Zn$_3$STe$_2$ [P3m1] was studied in PET-OMat-S (machine-learned potential), where its enthalpy of formation equals -0.5 eV per atom.